Computed values

Crystal  Symmetry  Case  Theory  Remark  Result
alpha-quartz silicon dioxide  -  silicon vacancy paired with a tin-on-silicon substitution, spin magnetic moments of 0 and 1 μB in charge states -2 and -3, respectively  DD-r2SCAN  the same atoms are lower as another defect; a lower electronic state was found; it has rearranged away from the named sites; one charge is never the lowest (negative U); an unsure charge correction; other motions may carry the capture; one vibration describes it poorly; from an extrapolated curve; such barriers missed their lab check, and real ones can be far lower  Marcus capture barrier (hole capture at charge -3) 0.46 eV
substitutional Ta on the W site in amorphous W36Si14N50  -  mean value over the sites sampled  DFT (r2SCAN)  not checked against measurements; a learned potential made the glass; some hops don't start from their lowest state; sites were chosen for an easy hop of the host's atom  binding energy to a neighbouring W vacancy (positive if they attract) 0.27 eV; barrier to hop into a neighbouring W vacancy 1.37 eV; activation energy of the vacancy hop relative to W's own (barrier difference less binding) -0.36 eV
amorphous InGaZnO4 with an amorphous SiO2 overlayer (model #2)  -  O atom (bonded to 2 Ga at 1.88 to 1.89 Å, 1 Zn at 2.04 Å and 1 In at 2.21 Å; 2.6 Å from the defect's centre; 2.2 Å into the amorphous InGaZnO4 from the interface) at an O vacancy with added F (charge +1; 4.0 Å into the amorphous InGaZnO4 from the interface) in a stack  HSE06 ΔSCF  atoms' shifts narrowly missed their lab check; one small model of the interface; includes a wider rearrangement of the stack; atoms move off their sites  core-level O 1s binding-energy shift (relative to the mean line inside the amorphous InGaZnO4 without the defect) 1.08 eV
4H-silicon carbide  -  magnesium-on-silicon substitution paired with a gallium-on-silicon substitution, 4H polytype, charge -1, spin 1, on the hexagonal site of Si and the quasi-cubic site of Si, about C1 symmetry, nucleus: Si with 4 C at 1.81 to 1.89 Å, 1.81 Å from the atom with the most spin  PBEsol on HSE06 geometries  the ground state is unsure  net spin on the atom (in its Voronoi cell) 0.011 electrons
diamond-cubic Ge  Fd-3m  P on Ge's site next to a vacancy of Ge, at the measured lattice, charge 0, spin 1/2, about Cs symmetry, nucleus: Ge with 4 Ge at 2.45 to 2.46 Å, 4.16 Å from the atom with the most spin  hybrid DFT (HSE06)  probably depends on the cell's size; sensitive to the k-mesh; rough, as it's sensitive to the k-mesh; the isotropic part lacks core polarization  principal ⁷³Ge hyperfine value (smallest in size) -4.49 MHz; principal ⁷³Ge hyperfine value (middle in size) -4.63 MHz; principal ⁷³Ge hyperfine value (largest in size) -11.1 MHz
single Co adatom at a close-packed step of Mo(110)  -  -  transition-state theory on RPBE with r2SCAN+rVV10's prefactor  the same calculation in r2SCAN+rVV10 missed its lab check on barriers; functionals disagree on its spin  rate per path of hopping along the step's foot (25 °C) 19000 s⁻¹; rate per path of hopping along the step's foot (100 °C) 820000 s⁻¹; rate per path of hopping along the step's foot (250 °C) 6e+07 s⁻¹; rate per path of hopping along the step's foot (400 °C) 6.4e+08 s⁻¹
the aqueous cleavage of the Si-O bond of SiF3-OZr(OH)3 (a cluster model of a silicate of Zr) by HF2⁻  -  3 further explicit waters, etchant at 1 mol/L, associative path  ωB97M-V/SMD//B3LYP-D4  this method missed its lab check; the change with temperature is unreliable; the metal has fewer neighbors than in many solids, so may react far more easily than its film; the metal may hold too few waters; forms with a further bridge, which can be much lower, were left out  Gibbs energy barrier at 80 °C (largest rise from the reactants or any minimum reached first) 55.0 kJ/mol; log10 of the Eyring rate per bond in s⁻¹ (80 °C, 1 mol/L of etchant) 4.7
(100) surface of MgO, initially bare, where 2.8 O per nm² are each replaced by 2 F  -  recoil ejection of MgF4 from the surface, kick along the outward normal to the group MgF4 as a whole with ligands that it shared with its neighbours, which has 4 F-Mg bonds to the surface and whose Mg is outermost, 1.41 nm² cell at 0 K, one trajectory after a recoil of 17.76 eV  r2SCAN molecular dynamics  the fragment may still share charge with the slab where its flight was stopped  largest displacement in the slab (as the MgF4 comes clear) 0.40 Å